Calculated properties

rVV10 run on monoclinic InBiS (space group C2/m), ultrathin sheet, 2L finished: ionization energy = 4.82 eV
sX-LDA run on hexagonal SrPdTe (11-20) surface (space group P-6m2), thickness t = 6.9 Å (remark: doubtful: this k-mesh is coarse for a metal) finished: ionization energy = 4.45 eV
r2SCAN meta-GGA run on tetragonal RbLi2F3 (100) surface (space group I4/mmm), thickness t = 5.8 Å finished: ionization energy = 7.10 eV
HSE06 hybrid DFT run on Ba2MgP2 (space group Cmc21), (100) surface, 6.6 Å film finished: ionization energy = 3.42 eV
PBE0@PBE run on cubic Cs2PtF6 (110) surface (space group Fm-3m), thickness t = 9.5 Å finished: ionization energy = 8.51 eV
r²SCAN+D3(BJ) run on triclinic Ca2MoN3 (100) surface (space group P-1), thickness t = 9.8 Å finished: ionization energy = 2.65 eV
HSE06 hybrid DFT run on monoclinic ordered InP0.4As0.4Sb0.2 (010) surface (space group Cm), thickness t = 4.3 Å finished: ionization energy = 5.54 eV
r2SCAN meta-GGA run on tetragonal Cu2AlBSe4 (100) surface (space group I-4), thickness t = 13.4 Å finished: ionization energy = 5.66 eV
rVV10 run on monoclinic GeSiS3 (space group P21/c), ultrathin sheet, 2L finished: ionization energy = 5.97 eV
HISS+SOC run on monoclinic ScBi3Se6 (010) surface (space group P21/m), thickness t = 8.0 Å finished: ionization energy = 5.91 eV
WC run on Pb3Sn2S3Se2 (space group I4mm), (110) surface, 11.8 Å film finished: ionization energy = 4.43 eV
HSE06 hybrid DFT run on SrTeO4 (space group P2/c), (001) surface, 10.6 Å film finished: ionization energy = 7.25 eV
DFT (PBEsol) run on orthorhombic Sr3SeTe2 (100) surface (space group Immm), thickness t = 9.1 Å finished: ionization energy = 4.29 eV
DFT (PBEsol) run on monoclinic ordered Sn0.75Ge0.25Se (110) surface (space group P2/c), thickness t = 10.5 Å finished: ionization energy = 4.18 eV
HSEsol run on Cd3HgS3Se (space group Cm), (010) surface, 8.4 Å film finished: ionization energy = 6.50 eV
r2SCAN meta-GGA run on ordered W0.4Mo0.6Se2, substitutional phosphorus impurity at the selenium site (PSe) (site 2 of 5) in a sheet, 1 in every 20 substituted finished: ionization energy = 5.42 eV